Simulation summary

Q: What does DFT-r2SCAN give for Ta₄Ti₂SnPb in C2?
A: The mean atomic volume is 18.6 Å3/atom.